{"compound": "Ga vacancy with added H near the interface of Al2O3 on GaN(0001)", "system": "0.8 Å into the GaN from interface 1, the Ga face, (0001), of GaN against Al2O3", "method": "r2SCAN", "remark": "one site in one model; includes a wider rearrangement of the stack; the same calculation in HSE06 missed its lab check", "E(+4/+3) − EV, with EV of GaN [eV]": 0.20, "E(+3/+2) − EV, with EV of GaN [eV]": 0.70, "E(+2/-1) − EV, with EV of GaN [eV]": 0.79}
{"compound": "atomic H on the Mo/Si-terminated tetragonal MoSi2(110) surface", "system": "1.9 H atoms/nm², most stable site", "method": "rev-vdW-DF2", "vertical position of H above the clean surface's outermost atoms [Å]": 1.71, "minimum H–Mo interatomic distance [Å]": 1.76, "net charge on hydrogen (Bader partitioning) [e]": -0.33}
{"compound": "reaction Co(iPr-amd)2* → Co(iPr-amd)* + iPr-amd* on Si-terminated CoSi2(111) precovered with 6.1 Co per nm²", "system": "1.49 nm² cell, iPr-amd: N,N'-diisopropylacetamidinate", "method": "optB88-vdW//rev-vdW-DF2", "remark": "the same calculation in rev-vdW-DF2 missed its lab check on clean surfaces' barriers; DFT didn't follow the whole path", "apparent activation barrier, referenced to the gas-phase reactant [eV]": -3.56}
{"compound": "bare (110)-oriented tantalum surface", "system": "ordered monolayer of the amine C8H19N (R-NH2 → RNH2*, R = octyl), 3.72 molecules per nm², 2 per cell", "method": "optB88-vdW on rev-vdW-DF2 geometries", "remark": "this kind of calculation missed its lab check; such changes were mostly too negative; noisy by about 0.05 eV", "work function difference (coated minus uncoated) [eV]": -2.56}
{"compound": "gallium zinc oxide (amorphous, 1 Ga per 2 Zn)", "system": "O atom (bonded to 2 Ga and 1 Zn; 3.10 Å from the defect) at an O vacancy (charge 0; the missing O was bonded to 3 Ga and 1 Zn; nearest metals Ga at 1.6 Å, Ga at 1.7 Å, Ga at 2.1 Å, Zn at 2.4 Å and Ga at 3.1 Å)", "method": "r2SCAN", "remark": "such values missed their lab check; a learned potential made the glass", "NQCC C_Q for ¹⁷O [MHz]": 4.68, "quadrupole asymmetry parameter η": 0.46}
{"compound": "CoAl (cobalt aluminide)", "space_group": "Pm-3m", "system": "freestanding nanowire (growth direction [100], diameter 2.11 nm), 88 atoms per repeat, as Al44Co44, 300 K, current along the wire", "method": "RPBE on rescaled PBEsol geometries", "remark": "not checked against measurements", "G_ball (ΔEF = -0.2 eV) [G₀]": 25.5, "G_ball (ΔEF = -0.1 eV) [G₀]": 24.7, "G_ball (ΔEF = +0.1 eV) [G₀]": 25.3, "G_ball (ΔEF = +0.2 eV) [G₀]": 28.7}
{"compound": "the first intermediate in the aqueous cleavage of the Si-Si bond of SiF2-Si on an edge of a ten-atom cage cut from silicon and capped with H, as on a (100) face (a cluster model of silicon) by acid hydrolysis with H3O⁺", "system": "3 further explicit waters, etchant at 1 mol/L, associative path; at this point: adduct", "method": "ωB97M-V/SMD//B3LYP-D4", "Si-Si WBO (bond to leaving group)": 0.93, "IAO charge on the central Si atom [e]": 1.14, "q_IAO(leaving Si) [e]": -0.02, "Wiberg bond order of the new Si–O bond": 0.34}
{"compound": "H-covered AlN(0001)-2×2 with N adatoms", "system": "reaction B(C2H5)3(g) + H* → B(C2H5)2* + C2H6(g) (exchange with a surface group; the molecule's C atom bonds to the surface group's H atom, and the rest of the molecule stays on the surface) at a surface N adatom, 1.00 nm² cell", "method": "r²SCAN+rVV10", "remark": "its k-points omit Γ, so the gap may be too wide", "vacuum-aligned highest occupied eigenvalue of the initial slab [eV]": -6.34, "slab ε_LUMO referenced to the vacuum level (before reaction) [eV]": -1.99, "highest occupied level of the slab relative to the vacuum level after the reaction and removal of any gaseous product [eV]": -5.77, "slab ε_LUMO referenced to the vacuum level (after the step, any evolved gas removed) [eV]": -2.04}
{"compound": "(2×2)-O/Ir(111), 0.25 ML in fcc hollow sites", "system": "band of the skeletal bend at C bonded to three C and Pt (mixed with the Pt-C stretch of CH bonded to two C, Ir and Pt; the lower in wavenumber of 2 such; one mode per cell) at the reacting site after the step Pt(MeCp)Me3 → C9H15Pt* + H* (Pt(MeCp)Me3 dissociates at a C-H bond of the ring's methyl), 1.0 nm² cell", "method": "PBEsol", "remark": "such values missed their lab check in r2SCAN+rVV10; the product may have lower forms", "harmonic vibrational frequency [cm⁻¹]": 372}
{"compound": "alpha-cristobalite SiO2 (101) surface carrying 4.9 × 10¹⁴ single silanols/cm²", "system": "band of the antisymmetric C-H stretch of CH3 bonded to O (6 modes per cell) at the reacting site before the step O-Hf(OMe)3* → O-HfH(OMe)2* + H2C=O (earlier: Hf(OMe)4 monomer binds at O-H and loses OMe as MeOH), 1.6 nm² cell", "method": "PBEsol", "remark": "not checked against measurements", "IR intensity per cell from the dynamic dipole normal to the surface [km/mol]": 23}
{"compound": "Si(100)-(2×1), with one F on each dimer atom", "system": "etch step (*Si)2(*SiF)Si• + SF4(g) → (*Si)2(*SiF)SiF + SF3(g) (the dangling bond taking F from SF4), 1.18 nm² cell", "method": "RPBE//r²SCAN+rVV10", "remark": "r2SCAN+rVV10 missed its lab check on barriers; semilocal DFT tends to lower or remove radicals' barriers", "energy barrier from the adsorbed reactants to the transition state [eV]": 0.06, "transition-state energy relative to the separated reactants [eV]": 0.37, "reverse barrier from the adsorbed products [eV]": 1.83}
{"compound": "defect complex of C_O and H near the interface of amorphous HfO2 on amorphous InGaZnO4", "system": "0.9 Å into the amorphous InGaZnO4 from interface 1", "method": "HSE06", "remark": "one site in one model", "total spin magnetic moment (q = -1) [Bohr magnetons]": 0.00}
{"compound": "4H-silicon carbide", "space_group": "P63mc", "system": "Mg–Be complex (Mg_Si–Be_Si), on the quasi-cubic site of Si and the quasi-cubic site of Si, net spin 0 μB at charge -2 and 1 μB at charge -3, in a metastable form at charge -3", "method": "DD-r²SCAN", "remark": "the spin is unsure; the pair isn't bound at some charges", "(2−/3−) level relative to the valence band maximum [eV]": 1.65, "(2−/3−) level's depth below the conduction band minimum [eV]": 1.85}
{"compound": "reaction AlH3(N(CH3)3)* → AlH2(N(CH3)3)* + H* on Al/Cu-terminated η2-CuAl(001) (axes b < c < a)", "method": "optB88-vdW//rev-vdW-DF2", "remark": "this method puts whole depositions too far uphill", "reaction energy for separately adsorbed reactants and products [eV]": 0.20}
{"compound": "thermal ALD of Mo on Mo(111) using bis(ethylbenzene)molybdenum followed by O3", "system": "doses: 10 Pa for 2 s then 100 Pa for 10 s, with 5 s purges, PhEt: ethylbenzene", "method": "a mean-field microkinetic model on optB88-vdW//rev-vdW-DF2 (worse than guessing on published processes)", "remark": "this model missed its lab check; the growth of metal is probably false, as such processes give oxides; the precursor already loosens a ligand as it lands; the model has no sink for the precursor's carbon, so any that stays limits growth; no sign that the precursor is stable; saturation is unsure, as dense layers rebuild the surface; near this end, growth that counts as self-limited may still rise with the dose", "maximum ALD window temperature in a 50–400 °C scan [°C]": 400}
{"compound": "LaF3(0001) facet", "system": "ligand transfer F* + SiF2Cl2 → Cl* + SiF3Cl, which hands Cl to a top La atom (originally bonded to 9 F), 1.33 nm² cell", "method": "rev-vdW-DF2//r²SCAN+rVV10", "remark": "r2SCAN+rVV10 missed its lab check on barriers; a higher saddle may lie on the way; other bonds change too; the saddle covers only a later part of the step", "transition-state energy relative to the separated reactants [eV]": -0.23}
{"compound": "InGaZnO4 in non-crystalline form", "system": "reaction In-O + NH3 → In-NH2 + H-O of one molecule with one In-O bond, at one 2.09 Å bond picked for a low transition state, with the attacked In bonded to 5 O, and the leaving O to 1 Zn and 2 In at angles of 93° and 132° to the bond", "method": "r²SCAN on r²SCAN+rVV10 geometries", "remark": "the same calculation in r2SCAN+rVV10 missed its lab check on reaction energies; a learned potential made the glass; other bonds change too; the search is unsure in glasses with a metal; includes a lasting rearrangement of the glass", "net reaction energy E_rxn (reference: molecule in vacuum and empty glass matrix, negative values favorable) [eV]": 0.60}
{"compound": "iron-doped AlN, rocksalt phase, doping level 4.17% of cation sites", "system": "stress-free, one quasi-random Al46Fe2N48 cell", "method": "r²SCAN+rVV10", "remark": "this method missed its lab check", "relative energy with respect to the wurtzite phase [meV per formula unit]": 305.5}
{"compound": "Sc2Al", "space_group": "P63/mmc", "system": "chemical (antisite) disorder, long-range order parameter 0.01, where 1 is ordered and 0 random", "method": "PBEsol", "remark": "the lattice partly rebuilt itself on relaxing; a cell changed shape, which a film might not allow", "typical nearest-neighbour Al–Al separation [Å]": 2.71, "typical shortest Al–Sc distance for each Al atom [Å]": 2.85, "typical nearest-neighbour Sc–Sc separation [Å]": 2.99}
{"compound": "the reaction Ni(CH2CHCH2)(Cp)* → Ni(CH2CHCH2)* + (Cp)* on Ni-terminated δ-Ni2Si(100) (axes b < a < c) precovered with 5.7 CH3 per nm²", "system": "1.05 nm² cell", "method": "RPBE//rev-vdW-DF2", "remark": "the layer rearranges into a higher form than its reference, and a lower one may exist; any barrier to entering the layer is left out; no saddle, and the path may rise further", "E_max of the proposed path vs. gas-phase reactant [eV]": 1.82}
{"compound": "the gas-phase dissociative electron attachment e⁻ + MgCp2(OH2) → MgCp(OH2) + Cp⁻", "method": "PBE0-D3(BJ)//ωB97X-D3(BJ)", "remark": "not checked against measurements", "thermochemical onset at 0 K [eV]": 1.50}
{"compound": "ordered Hf0.5Zr0.5O2", "space_group": "Pc", "system": "zirconium–oxygen divacancy (V_Zr–V_O), on the O site with 2 Hf + 2 Zr neighbours at a mean 2.19 Å, net spin 0 μB at charge +2 and 1 μB at charge +1, in a metastable form at charge +1", "method": "HISS", "remark": "this method missed its lab check", "(2+/+) level relative to the valence band maximum [eV]": 1.96, "(2+/+) level's depth below the conduction band minimum [eV]": 4.54}
{"compound": "dissociation of adsorbed PF3 into adsorbed PF2 and F on Rh(100)", "method": "r²SCAN+rVV10//rev-vdW-DF2", "remark": "the same calculation in rev-vdW-DF2 missed its lab check", "forward activation barrier from the adsorbed reactant [eV]": 0.97, "apparent activation barrier, referenced to the gas-phase reactant [eV]": -1.34}
{"compound": "InP (indium phosphide)", "space_group": "F-43m", "system": "lattice P atom given an initial recoil energy, bonded to 4 In, 144-atom cell at 0 K, kicked about 3° off [110], 33° from pointing at a bonded neighbour, on a line that passes 0.2 Å from the P atom 4.2 Å ahead, one trajectory after a recoil of 17.2 eV", "method": "r²SCAN molecular dynamics", "excess potential energy over the defect-free crystal at t = 434.41 fs [eV]": 10.78, "excess potential energy over the defect-free crystal at t = 653.37 fs [eV]": 9.90, "excess potential energy over the defect-free crystal at t = 976.86 fs [eV]": 9.15}
{"compound": "amorphous multicomponent oxide with In, Ga and Zn cations in a mole ratio of 2:3:1", "system": "O atom (bonded to 1 In and 3 Ga; to 1 In and 2 Ga without the defect; 3.44 Å from the defect) at interstitial H (charge -1; as a hydroxyl; nearest metals Zn at 2.3 Å, Zn at 2.4 Å, In at 2.6 Å, Ga at 2.6 Å and Ga at 2.7 Å)", "method": "LAK on r²SCAN geometries", "remark": "such values missed their lab check; a learned potential made the glass; metals trap two of the electrons, and in HSE06 such forms are almost never as stable as charge +1; includes a lasting rearrangement of the glass", "NQCC C_Q for ¹⁷O [MHz]": -1.92}
{"compound": "amorphous Si40O70 (SiOₓ, x = 1.75)", "system": "reaction Si-O + HBr → Si-Br + H-O of one molecule with one Si-O bond, at one 1.63 Å bond picked as typical, with the attacked Si bonded to 4 O, and the leaving O to 2 Si at an angle of 137° to the bond", "method": "r²SCAN+rVV10", "remark": "this method missed its lab check on reaction energies; the glass is a bond-switching model", "G(products) − G(reactants) at 25 °C with each gas at 1 bar [eV]": 1.99, "G(products) − G(reactants) at 400 °C with each gas at 1 bar [eV]": 2.57, "G(products) − G(reactants) at 900 °C with each gas at 1 bar [eV]": 3.30}
{"compound": "B on Si's site with added H near the interface of HfO2 on Si(001)", "system": "0.0 Å into the amorphous HfO2 from interface 1, the upper (001) face of Si against HfO2", "method": "HISS", "remark": "one site in one model; a metastable level in HSE06; the passivant doesn't stay bonded at the defect; the same calculation in HSE06 missed its lab check", "Et − Ev (-1/-2), Si [eV]": 0.63}
{"compound": "HfF4 (bulk)", "space_group": "C2/c", "system": "etch reaction HfF4(s) + NH3(g) → HfF3(NH2)(g) + HF(g)", "method": "RPBE//r²SCAN+rVV10", "remark": "only r2SCAN+rVV10 has a lab check's verdict", "overall ΔE per removed atom [eV]": 1.67}
{"compound": "wurtzite GaN", "space_group": "P63mc", "system": "As on N's site next to Mn on Ga's site, charge +1, spin 3/2, about Cs symmetry, nucleus: N with 1 Mn at 1.90 Å and 3 Ga at 1.98 Å, 1.9 Å from the atom with the most spin", "method": "DD-PBE0 on HSE06 geometries", "a_iso(¹⁴N) [MHz]": -4.11, "axial part b of the ¹⁴N hyperfine interaction (A∥ = a_iso + 2b) [MHz]": -2.42, "¹⁴N quadrupole coupling constant e²qQ/h [MHz]": 1.05, "Voronoi spin population of the atom [electrons]": -0.068}
{"compound": "amorphous multicomponent oxide with In, Ga and Zn cations in a mole ratio of 1:3:6", "system": "Ga atom (bonded to 4 O; 3.33 Å from the defect) at interstitial H (charge -1; as H on metal; nearest metals Zn at 1.6 Å, Zn at 1.7 Å, Zn at 2.8 Å, Zn at 2.8 Å and Ga at 2.9 Å)", "method": "LAK on r²SCAN geometries", "remark": "such values missed their lab check; a learned potential made the glass; usually not the lowest form at this charge; includes a lasting rearrangement of the glass", "quadrupole interaction constant C_Q of the ⁷¹Ga nucleus [MHz]": 18.6}
{"compound": "regular Si-Si bond with added NH near the interface of Si4O5N2 on Si(001)", "system": "0.1 Å into the amorphous Si4O5N2 from interface 2", "method": "r2SCAN", "remark": "one site in one model; a lower state of another sort isn't counted; a lower structure may be missing; the passivant doesn't stay bonded at the defect; the defect moves or rebonds away from this site; not checked against measurements", "passivation reaction energy (negative if exothermic) exchanging atoms with N2 molecules and H2 molecules at a Fermi level at mid-gap of Si [eV]": -1.37, "passivation reaction energy (negative if exothermic) from NH3, releasing H2, Fermi level at mid-gap of Si [eV]": -0.38}
{"compound": "added V atom in a-TiN", "system": "relaxed from the largest voids, mean over sites", "method": "RPBE on r²SCAN geometries", "remark": "the same calculation in r2SCAN missed its lab check; a learned potential made the glass; the electronic state varies in some hops; an estimate, as the glass settled further at some sites; single hops understate the barrier to diffusion", "solution energy at the saddle point of the lowest-barrier hop, relative to bulk V [eV]": 1.76}